formula & symmetry & system & method & remark & result \\
\hline
InAl$_2$N$_3$ & Cmc2$_1$, orthorhombic & - & evGW0@r2SCAN & - & calculated band gap 3.82 eV \\
Pb4S3Te & C2/m & - & evGW0@r2SCAN & - & calculated direct band gap 0.894 eV \\
CdHg$_3$ZnS$_5$ & Imm2, orthorhombic & pressurized to 2 GPa & PET-MAD-S 1.6 (machine-learned potential) & without LO-TO splitting & highest Γ-point phonon frequency 298 cm⁻¹ \\
Hf$_2$VMo$_2$ & R$\bar{3}$m, rhombohedral & +2.4% strain applied along the [11$\bar{2}$0] axis & HSE06 & - & cell volume per atom 17.4 A^3/atom \\